Computed values

According to DFT-PBE, a substitutional platinum impurity at the nickel site in NiCoGeSi3 [R3m] (substitution level 1/4) has a cell length a of 3.897 Å, a c-axis length of 19.19 Å, a ⟨d⟩ from the doped site to its 8 NNs of 2.490 Å and a volume change per atom of 2.810 %.

At the PBE+D3(BJ) level, a freestanding sheet of VScTe10 [Amm2] (1 layer thick) (remark: doubtful) shows a DOS within ~0.2 eV of E_F of 0.393 states/eV per atom and a spin polarization P close to the Fermi level of 33.89 %.

According to PBE0@PBE, a (001)-oriented surface of rock-salt silver chloride [Fm-3m] (16.3 Å thick) has an ionization potential of 7.0 eV. Experiment gives AgCl (Fm-3m) an ionisation energy of 6 eV (photoemission threshold).

At the vdW-DF-C09 level, a (110) thin film of gallium phosphide (GaP) (around 8 angstroms thick, outermost phosphorus swapped out for antimony) shows an E_vac − E_CBM of 3.9 eV.